Simulation summary

At the rev-vdW-DF2 level, O/NiAl(100) (Al-terminated surface) (least strongly bound atom of the O adlayer (10.6 nm⁻², 7 per cell), lowest-energy site, other adatoms remaining on the surface) (remark: the layer reconstructs the surface, and other reconstructions may be lower; metastable, as a structure with a displaced host atom lies lower) shows a height of O above the clean surface's top atoms of 0.90 Å, a distance from O to the nearest Al of 1.84 Å, a distance from O to the nearest other O of the layer of 2.81 Å and a Bader charge of O of -1.66 e.

At the rev-vdW-DF2 level, subsurface interstitial O under the Al-terminated Al3Ti(110) surface (the most weakly bound atom of an adsorbed layer of 5.7 O atoms/nm² (4 per cell), with the others left on the surface, most stable site 2.15 to 5 Å deep) shows a height of O above the clean surface's top atoms of -3.84 Å, a distance from O to the nearest Al of 1.82 Å, a distance from O to the nearest Ti of 1.97 Å, a distance from O to the nearest other O of the layer of 4.83 Å and a Bader charge of O of -1.75 e.

According to rev-vdW-DF2, the transition state for diffusion of O into the stepped Ir(211) surface (the most weakly bound atom of an adsorbed layer of 5.5 O atoms/nm² (4 per cell), with the others left on the surface, between its most stable site on the surface and that up to 2.15 Å deep) (remark: the highest saddle may be that of a move along the surface; the saddle leads to a state with a displaced host atom) has a height of O above the clean surface's top atoms of -0.30 Å, a distance from O to the nearest Ir of 2.01 Å, a distance from O to the nearest O of 2.37 Å, a distance from O to the nearest other O of the layer of 2.37 Å and a Bader charge of O of -0.81 e.

According to rev-vdW-DF2, the transition state for diffusion of O into the N-terminated ε-TaN(10-11) surface (end states: most stable surface site and most stable subsurface site down to 2.15 Å, moving atom: the most weakly adsorbed of 8 O per cell (9.5 nm⁻²), others remain adsorbed) (remark: the layer reconstructs the surface, and other reconstructions may be lower; the highest saddle may be that of a move along the surface; the saddle leads to a state with a displaced host atom) has a height of O above the clean surface's top atoms of 1.83 Å, a distance from O to the nearest Ta of 1.75 Å, a distance from O to the nearest other O of the layer of 2.84 Å and a Bader charge of O of -0.87 e.